Relaxed structures from a DFT study of these cases:
- a 2-atom Ta cluster on bare RuO2(110)
- a single Ta adatom on bare RuO2(110)
- a 3-atom Ta cluster on bare RuO2(110)

They can include metastable forms and reference structures, such as a clean host or a free molecule. Learned potentials proposed many of the starting structures, and made any amorphous part.

A slab (O72Ru36Ta3, net moment 3 μB), relaxed in PBEsol with the first 36 atoms held:
111
Lattice="11.253 0 0 -4.1649 10.4539 0 0 0 27.3" pbc="T T F"
O 0 0 2
O 8.684 1.742 2
O 6.114 3.484 2
O 3.544 5.227 2
O 0.975 6.969 2
O -1.595 8.711 2
O 2.367 0.725 3.229
Ru 4.342 0.871 3.229
Ru 9.968 0.871 3.229
O 6.316 1.017 3.229
O -0.202 2.467 3.229
Ru 1.772 2.613 3.229
Ru 7.399 2.613 3.229
O 3.747 2.759 3.229
O 8.481 4.21 3.229
Ru -0.797 4.356 3.229
Ru 4.829 4.356 3.229
O 1.177 4.502 3.229
O 5.912 5.952 3.229
Ru 2.259 6.098 3.229
Ru 7.886 6.098 3.229
O -1.393 6.244 3.229
O 3.342 7.694 3.229
Ru -0.31 7.84 3.229
Ru 5.316 7.84 3.229
O 7.291 7.986 3.229
O 0.772 9.437 3.229
Ru -2.88 9.582 3.229
Ru 2.747 9.582 3.229
O 4.721 9.728 3.229
O 0 0 4.457
O 8.684 1.742 4.457
O 6.114 3.484 4.457
O 3.544 5.227 4.457
O 0.975 6.969 4.457
O -1.595 8.711 4.457
O 4.326 0.876 5.13
O 1.759 2.623 5.134
O -0.803 4.346 5.116
O 7.869 6.092 5.104
O 5.298 7.827 5.116
O 2.775 9.602 5.114
Ru 5.691 0.06 6.313
O 4.167 3.281 6.346
Ru 3.627 5.149 6.348
Ru 9.151 5.221 6.305
O 5.556 5.345 6.347
O -1.079 6.853 6.284
Ru 0.851 6.996 6.296
Ru 6.601 6.97 6.323
Ru -1.674 8.732 6.348
Ru 4.049 8.741 6.34
O 0.357 8.892 6.271
Ru 11.223 0.013 6.423
O 1.924 0.151 6.404
O 6.729 1.636 6.392
Ru 3.026 1.721 6.351
Ru 8.682 1.753 6.389
O -0.619 1.877 6.386
Ru 0.45 3.456 6.364
Ru 6.121 3.477 6.421
O 8.079 3.628 6.398
O 7.648 8.587 6.366
O 5.117 10.329 6.356
O 1.549 5.074 6.517
O 2.931 7.097 6.494
O 7.901 6.105 7.543
O 5.333 7.843 7.539
O 1.761 2.632 7.59
O -0.813 4.426 7.557
O 2.813 9.67 7.557
O 4.279 0.794 7.702
Ru 2.17 6.144 8.189
O 8.645 1.732 8.302
O 3.763 5.048 8.31
Ru 0.232 9.323 8.331
O 11.177 0.054 8.394
O 6.07 3.452 8.404
O 0.455 7.27 8.374
O -1.729 8.699 8.404
O 3.217 7.505 9.323
Ru -0.977 4.534 9.422
Ru 5.316 7.847 9.399
Ru 1.723 2.735 9.469
Ru 7.965 6.032 9.452
Ru 2.583 9.497 9.471
O -0.189 2.611 9.641
O 8.437 4.174 9.607
O 1.25 4.93 9.601
O 5.877 6.026 9.648
O 7.277 7.983 9.609
O 4.659 9.665 9.635
O 2.286 0.844 9.673
Ru 4.288 0.917 9.733
O 6.248 0.915 9.694
Ru 9.832 0.964 9.68
Ru 7.396 2.502 9.663
Ru 4.887 4.35 9.707
Ta -1.06 7.227 9.684
Ru -3.016 9.695 9.674
O 3.609 2.875 9.813
O 11.126 0.105 10.724
O 6.132 3.434 10.744
Ta 2.179 6.512 10.67
O 8.633 1.744 10.933
O -1.592 8.691 10.969
O 3.544 5.424 11.123
O 0.217 6.932 11.141
Ta 0.326 9.283 11.134
O 2.155 8.546 11.343
O 4.341 0.553 11.74

A slab (O72Ru36Ta3, net moment 6 μB), relaxed in r2SCAN+rVV10 with the first 36 atoms held:
111
Lattice="11.253 0 0 -4.1649 10.4539 0 0 0 27.3" pbc="T T F"
O 0 0 2
O 8.684 1.742 2
O 6.114 3.484 2
O 3.544 5.227 2
O 0.975 6.969 2
O -1.595 8.711 2
O 2.367 0.725 3.229
Ru 4.342 0.871 3.229
Ru 9.968 0.871 3.229
O 6.316 1.017 3.229
O -0.202 2.467 3.229
Ru 1.772 2.613 3.229
Ru 7.399 2.613 3.229
O 3.747 2.759 3.229
O 8.481 4.21 3.229
Ru -0.797 4.356 3.229
Ru 4.829 4.356 3.229
O 1.177 4.502 3.229
O 5.912 5.952 3.229
Ru 2.259 6.098 3.229
Ru 7.886 6.098 3.229
O -1.393 6.244 3.229
O 3.342 7.694 3.229
Ru -0.31 7.84 3.229
Ru 5.316 7.84 3.229
O 7.291 7.986 3.229
O 0.772 9.437 3.229
Ru -2.88 9.582 3.229
Ru 2.747 9.582 3.229
O 4.721 9.728 3.229
O 0 0 4.457
O 8.684 1.742 4.457
O 6.114 3.484 4.457
O 3.544 5.227 4.457
O 0.975 6.969 4.457
O -1.595 8.711 4.457
O 4.337 0.878 5.118
O 1.769 2.627 5.138
O -0.791 4.344 5.114
O 7.867 6.084 5.103
O 5.287 7.822 5.117
O 2.763 9.589 5.115
Ru 5.687 0.076 6.314
O 4.173 3.27 6.346
Ru 3.636 5.138 6.346
Ru 9.157 5.222 6.323
O 5.563 5.347 6.335
O -1.075 6.845 6.285
Ru 0.865 6.99 6.306
Ru 6.597 6.966 6.341
Ru -1.683 8.725 6.34
O 0.348 8.902 6.312
Ru 11.222 0.006 6.432
O 1.934 0.152 6.41
O 6.736 1.628 6.412
Ru 3.036 1.718 6.375
Ru 8.683 1.749 6.429
O -0.613 1.884 6.398
Ru 0.456 3.451 6.388
Ru 6.131 3.475 6.437
O 8.095 3.63 6.419
O 7.638 8.572 6.381
Ru 4.036 8.733 6.371
O 5.101 10.315 6.372
O 1.553 5.079 6.575
O 2.928 7.084 6.557
O 1.772 2.64 7.628
O -0.817 4.419 7.608
O 7.91 6.102 7.573
O 5.325 7.835 7.582
O 2.784 9.647 7.621
O 4.306 0.806 7.746
O 3.762 5.064 8.282
Ru 2.176 6.147 8.302
O 11.195 0.064 8.383
O 8.646 1.743 8.359
O 6.075 3.466 8.422
O 0.441 7.264 8.405
O -1.648 8.721 8.401
Ru 0.306 9.329 8.373
O 3.226 7.493 9.41
Ru 5.342 7.841 9.448
Ru 1.738 2.744 9.51
Ru -0.966 4.548 9.471
Ru 7.989 6.055 9.48
O 7.307 7.991 9.608
Ru 2.627 9.505 9.555
O 2.299 0.847 9.691
Ru 9.927 0.924 9.733
Ru 7.363 2.538 9.714
O -0.17 2.599 9.714
O 8.448 4.192 9.701
Ru 4.879 4.363 9.726
O 1.251 4.928 9.684
O 5.891 6.007 9.71
Ta -1.047 7.257 9.708
Ru -2.984 9.703 9.672
O 4.699 9.666 9.698
Ru 4.293 0.924 9.79
O 6.265 0.935 9.755
O 3.635 2.902 9.858
O 6.149 3.445 10.833
Ta 2.181 6.512 10.754
O 11.154 0.075 10.855
O 8.666 1.732 10.868
O -1.575 8.719 10.998
O 3.526 5.434 11.247
O 0.21 6.944 11.177
Ta 0.325 9.312 11.204
O 2.148 8.563 11.421
O 4.336 0.581 11.804

A slab (O72Ru36Ta3, net moment 3.3 μB), relaxed in RPBE with the first 36 atoms held:
111
Lattice="11.253 0 0 -4.1649 10.4539 0 0 0 27.3" pbc="T T F"
O 0 0 2
O 8.684 1.742 2
O 6.114 3.484 2
O 3.544 5.227 2
O 0.975 6.969 2
O -1.595 8.711 2
O 2.367 0.725 3.229
Ru 4.342 0.871 3.229
Ru 9.968 0.871 3.229
O 6.316 1.017 3.229
O -0.202 2.467 3.229
Ru 1.772 2.613 3.229
Ru 7.399 2.613 3.229
O 3.747 2.759 3.229
O 8.481 4.21 3.229
Ru -0.797 4.356 3.229
Ru 4.829 4.356 3.229
O 1.177 4.502 3.229
O 5.912 5.952 3.229
Ru 2.259 6.098 3.229
Ru 7.886 6.098 3.229
O -1.393 6.244 3.229
O 3.342 7.694 3.229
Ru -0.31 7.84 3.229
Ru 5.316 7.84 3.229
O 7.291 7.986 3.229
O 0.772 9.437 3.229
Ru -2.88 9.582 3.229
Ru 2.747 9.582 3.229
O 4.721 9.728 3.229
O 0 0 4.457
O 8.684 1.742 4.457
O 6.114 3.484 4.457
O 3.544 5.227 4.457
O 0.975 6.969 4.457
O -1.595 8.711 4.457
O 7.871 6.104 5.148
O 4.317 0.857 5.176
O 1.764 2.623 5.186
O -0.793 4.355 5.159
O 5.283 7.819 5.165
O 2.747 9.579 5.161
Ru 5.677 0.05 6.396
O 6.723 1.614 6.426
Ru 8.678 1.747 6.436
O -0.617 1.885 6.449
O 4.163 3.276 6.397
Ru 6.122 3.468 6.45
O 8.087 3.63 6.445
Ru 3.615 5.149 6.396
Ru 9.153 5.227 6.39
O 5.551 5.342 6.394
O -1.066 6.851 6.367
Ru 0.872 6.982 6.37
Ru 6.59 6.967 6.416
O 7.629 8.583 6.44
Ru -1.686 8.727 6.391
Ru 4.029 8.722 6.44
O 0.349 8.887 6.44
O 5.096 10.314 6.415
Ru 11.208 0.011 6.498
O 1.914 0.151 6.485
Ru 3.023 1.715 6.45
Ru 0.456 3.462 6.453
O 1.557 5.071 6.61
O 2.927 7.088 6.619
O 1.758 2.652 7.742
O -0.812 4.441 7.691
O 7.894 6.092 7.677
O 5.304 7.821 7.692
O 2.783 9.63 7.706
O 4.294 0.798 7.885
O 8.638 1.72 8.392
O 3.763 5.034 8.37
Ru 2.168 6.133 8.393
O 11.128 0.073 8.515
O 6.125 3.406 8.473
O -1.727 8.726 8.522
O 0.434 7.253 8.646
Ru 0.273 9.33 8.563
Ru -0.984 4.566 9.581
Ru 7.948 6.05 9.623
Ru 5.257 7.827 9.592
Ru 1.676 2.78 9.657
Ru 4.963 4.255 9.746
O 3.168 7.415 9.68
Ru 2.546 9.464 9.698
Ru 9.769 0.982 9.85
O -0.246 2.632 9.836
O 8.447 4.171 9.802
O 7.239 7.992 9.773
Ru -3.076 9.73 9.838
O 4.602 9.673 9.808
O 2.231 0.882 9.857
O 6.242 0.889 9.919
Ru 7.458 2.446 9.85
O 1.243 4.966 9.871
O 5.787 5.987 9.928
Ta -1.137 7.308 9.896
Ru 4.247 0.957 9.964
O 3.574 2.966 10.062
O 11.053 0.101 10.946
O 6.173 3.389 10.922
Ta 1.948 6.579 11.058
O 8.624 1.725 11.22
O -1.713 8.769 11.226
O 0.025 6.973 11.486
Ta 0.176 9.403 11.457
O 2.005 8.665 11.634
O 4.222 0.701 12.021
O 2.928 5.731 12.224
